Calculated properties

At the r2SCAN level, PtAu [Pm-3m] shows an E_form of 0.12 eV/atom.